{"formula": "TiNbRu2", "sg": "Fm-3m", "xc": "r2SCAN", "average Bader volume of Ti [Å^3]": 9.3, "average Bader volume of Nb [Å^3]": 13.2, "average Bader volume of Ru [Å^3]": 19.0}
{"formula": "Ni₂Pd₉Bi", "sg": "P4/mmm, no. 123", "xc": "r2SCAN", "average Bader volume of Ni [Å^3]": 11.5, "average Bader volume of Pd [Å^3]": 15.7, "average Bader volume of Bi [Å^3]": 18.1}
{"formula": "CoZn", "sg": "P4/nmm, no. 129", "xc": "r2SCAN", "average Bader volume of Co [Å^3]": 11.5, "average Bader volume of Zn [Å^3]": 12.9}
{"formula": "Mg₃In₄", "sg": "Cmmm, no. 65", "xc": "r2SCAN", "average Bader volume of Mg [Å^3]": 8.0, "average Bader volume of In [Å^3]": 34.7}
{"formula": "NdVGe₃", "sg": "P6₃/mmc, no. 194", "xc": "r2SCAN", "average Bader volume of Nd [Å^3]": 19.4, "average Bader volume of V [Å^3]": 11.7, "average Bader volume of Ge [Å^3]": 21.7}
{"formula": "NaAg2PO4", "sg": "I-42m", "xc": "r2SCAN", "average Bader volume of Na [Å^3]": 8.9, "average Bader volume of Ag [Å^3]": 18.7, "average Bader volume of P [Å^3]": 2.9, "average Bader volume of O [Å^3]": 14.3}
{"formula": "RbNaTa2O6", "sg": "P4/mmm", "xc": "r2SCAN", "average Bader volume of Rb [Å^3]": 18.7, "average Bader volume of Na [Å^3]": 8.8, "average Bader volume of Ta [Å^3]": 9.0, "average Bader volume of O [Å^3]": 13.6}
{"formula": "Zr₂Pt₂GaSb", "sg": "I4̄2d, no. 122", "xc": "r2SCAN", "average Bader volume of Zr [Å^3]": 14.5, "average Bader volume of Pt [Å^3]": 26.3, "average Bader volume of Ga [Å^3]": 17.7, "average Bader volume of Sb [Å^3]": 24.9}
{"formula": "V₃As₂", "sg": "P4/m, no. 83", "xc": "r2SCAN", "average Bader volume of V [Å^3]": 11.2, "average Bader volume of As [Å^3]": 20.9}
{"formula": "Sr₂Zn₄In₃Ge", "sg": "P4̄m2, no. 115", "xc": "r2SCAN", "average Bader volume of Sr [Å^3]": 20.4, "average Bader volume of Zn [Å^3]": 20.5, "average Bader volume of In [Å^3]": 27.5, "average Bader volume of Ge [Å^3]": 26.1}
{"formula": "Tl₂Ni₃PdSe₆", "sg": "P3̄m1, no. 164", "xc": "r2SCAN", "average Bader volume of Tl [Å^3]": 28.1, "average Bader volume of Ni [Å^3]": 12.2, "average Bader volume of Pd [Å^3]": 16.1, "average Bader volume of Se [Å^3]": 26.3}
{"formula": "ZrCu₂Zn₃", "sg": "P6/mmm, no. 191", "xc": "r2SCAN", "average Bader volume of Zr [Å^3]": 15.9, "average Bader volume of Cu [Å^3]": 14.1, "average Bader volume of Zn [Å^3]": 14.3}
{"formula": "TlV₂O₆", "sg": "C2/m, no. 12", "xc": "r2SCAN", "average Bader volume of Tl [Å^3]": 19.7, "average Bader volume of V [Å^3]": 7.3, "average Bader volume of O [Å^3]": 15.9}
{"formula": "Ti₂CuGa", "sg": "P4/mmm, no. 123", "xc": "r2SCAN", "average Bader volume of Ti [Å^3]": 11.5, "average Bader volume of Cu [Å^3]": 17.3, "average Bader volume of Ga [Å^3]": 19.3}
{"formula": "Ni₁₄AlGe", "sg": "P4/mmm, no. 123", "xc": "r2SCAN", "average Bader volume of Ni [Å^3]": 11.1, "average Bader volume of Al [Å^3]": 5.0, "average Bader volume of Ge [Å^3]": 12.3}
{"formula": "YMnNi₄", "sg": "Cmmm, no. 65", "xc": "r2SCAN", "average Bader volume of Y [Å^3]": 14.4, "average Bader volume of Mn [Å^3]": 13.1, "average Bader volume of Ni [Å^3]": 14.0}
{"formula": "Cd₂ZrF₈·6H₂O", "sg": "C2/c, no. 15", "xc": "r²SCAN+rVV10", "average Bader volume of Cd [Å^3]": 13.9, "average Bader volume of Zr [Å^3]": 9.3, "average Bader volume of O [Å^3]": 16.9, "average Bader volume of H [Å^3]": 1.6, "average Bader volume of F [Å^3]": 13.9}
{"formula": "RhTaO₄", "sg": "P2/c, no. 13", "xc": "r2SCAN", "average Bader volume of Rh [Å^3]": 11.7, "average Bader volume of Ta [Å^3]": 9.2, "average Bader volume of O [Å^3]": 11.3}
{"formula": "Fe₂Ni₈In", "sg": "C2/m, no. 12", "xc": "r2SCAN", "average Bader volume of Fe [Å^3]": 10.4, "average Bader volume of Ni [Å^3]": 11.5, "average Bader volume of In [Å^3]": 14.3}
{"formula": "SrMgIn₄", "sg": "Immm, no. 71", "xc": "r2SCAN", "average Bader volume of Sr [Å^3]": 21.3, "average Bader volume of Mg [Å^3]": 9.8, "average Bader volume of In [Å^3]": 33.7}
{"formula": "TiNb₃V", "sg": "P2₁/m, no. 11", "xc": "r2SCAN", "average Bader volume of Ti [Å^3]": 12.4, "average Bader volume of Nb [Å^3]": 19.3, "average Bader volume of V [Å^3]": 15.3}
{"formula": "Y8ZnTe4S3", "sg": "R-3m", "xc": "r²SCAN+rVV10", "average Bader volume of Y [Å^3]": 16.5, "average Bader volume of Zn [Å^3]": 32.4, "average Bader volume of Te [Å^3]": 38.9, "average Bader volume of S [Å^3]": 28.4}
{"formula": "Fe₄PdPt₅", "sg": "P4/mmm, no. 123", "xc": "r2SCAN", "average Bader volume of Fe [Å^3]": 10.0, "average Bader volume of Pd [Å^3]": 14.4, "average Bader volume of Pt [Å^3]": 17.5}
{"formula": "Cu₆SnWSe₈", "sg": "F4̄3m, no. 216", "xc": "r2SCAN", "average Bader volume of Cu [Å^3]": 14.8, "average Bader volume of Sn [Å^3]": 21.2, "average Bader volume of W [Å^3]": 15.4, "average Bader volume of Se [Å^3]": 29.3}
{"formula": "YZr₄Zn₅", "sg": "P4/mmm, no. 123", "xc": "r2SCAN", "average Bader volume of Y [Å^3]": 17.0, "average Bader volume of Zr [Å^3]": 17.1, "average Bader volume of Zn [Å^3]": 21.1}
{"formula": "PtAg₂Au", "sg": "C2/m, no. 12", "xc": "r2SCAN", "average Bader volume of Pt [Å^3]": 18.1, "average Bader volume of Ag [Å^3]": 15.4, "average Bader volume of Au [Å^3]": 17.8}
{"formula": "Pd₃Se", "sg": "Cmcm, no. 63", "xc": "r2SCAN", "average Bader volume of Pd [Å^3]": 16.6, "average Bader volume of Se [Å^3]": 16.7}
{"formula": "Gd₆Mg₂₃C", "sg": "Fm3̄m, no. 225", "xc": "r2SCAN", "average Bader volume of Gd [Å^3]": 24.3, "average Bader volume of Mg [Å^3]": 22.0, "average Bader volume of C [Å^3]": 20.0}
{"formula": "ScPtCu", "sg": "Cmcm", "xc": "r2SCAN", "average Bader volume of Sc [Å^3]": 9.8, "average Bader volume of Pt [Å^3]": 22.8, "average Bader volume of Cu [Å^3]": 13.9}
{"formula": "La₆CoIn₂Ga", "sg": "R3̄, no. 148", "xc": "r2SCAN", "average Bader volume of La [Å^3]": 28.0, "average Bader volume of Co [Å^3]": 22.8, "average Bader volume of In [Å^3]": 35.0, "average Bader volume of Ga [Å^3]": 31.5}
{"formula": "higher manganese silicide Mn₄Si₇", "xc": "r2SCAN", "average Bader volume of Mn [Å^3]": 10.9, "average Bader volume of Si [Å^3]": 12.1}
{"formula": "Mn₅VO₈", "sg": "C2/m, no. 12", "xc": "r²SCAN+U", "average Bader volume of Mn [Å^3]": 9.3, "average Bader volume of V [Å^3]": 7.6, "average Bader volume of O [Å^3]": 13.5}